Crystal & Symmetry & Case & Functional & Result \\
\hline
cubic intermetallic HfMnNi2 & Fm-3m & transition: Curie & r2SCAN linear response & mean-field Curie temperature by linear response 444 K; Curie-Weiss temperature by linear response 444 K; magnon bandwidth by linear response 72 meV \\
orthorhombic intermetallic MnCo4Al & Cmmm & transition: Curie & PBE linear response, mean field & mean-field Curie temperature by linear response 1608 K \\
CoNi5 & P-62m & transition: Curie & r2SCAN linear response & mean-field Curie temperature by linear response 1566 K; Curie-Weiss temperature by linear response 1566 K \\
tetragonal MgFeCrO4 (magnesium iron chromium oxide) & P4_122 & transition: Curie & r2SCAN linear response & mean-field Curie temperature by linear response 566 K; Curie-Weiss temperature by linear response -539 K; magnon bandwidth by linear response 112 meV; spin-wave stiffness by linear response 497 meV Å² \\
rhombohedral La2NiMnO6 & R-3 & transition: Curie & PBE+U linear response, mean field & mean-field Curie temperature by linear response 455 K \\
orthorhombic intermetallic GdFe4Ga2Al6 & Immm & transition: Curie & the spins' linear response (PBE+U, then mean field) & mean-field Curie temperature by linear response 655 K; Curie-Weiss temperature by linear response 60 K \\
orthorhombic RbMnFeS3 (rubidium manganese iron sulfide) & C222_1 & transition: Curie & r2SCAN linear response & mean-field Curie temperature by linear response 1980 K; Curie-Weiss temperature by linear response -2849 K; magnon bandwidth by linear response 242 meV \\
rhombohedral FeVF6 (iron vanadium fluoride) & R-3 & transition: Curie & r2SCAN linear response & mean-field Curie temperature by linear response 298 K; Curie-Weiss temperature by linear response -183 K; magnon bandwidth by linear response 87 meV; spin-wave stiffness by linear response 239 meV Å² \\
Heusler Ni2MnSn & Fm-3m & transition: Curie & PBE linear response, mean field & mean-field Curie temperature by linear response 426 K \\
rhombohedral NiCoO3 (nickel cobalt oxide) & R3 & transition: Curie & r2SCAN linear response, mean field & mean-field Curie temperature by linear response 356 K \\
cubic Ba2ReTcO6 (barium rhenium technetium oxide) & Fm-3m & transition: Curie & r2SCAN linear response, mean field & mean-field Curie temperature by linear response 1337 K \\
trigonal intermetallic MnNiGa3 & P3m1 & transition: Curie & PBE linear response, mean field & mean-field Curie temperature by linear response 653 K \\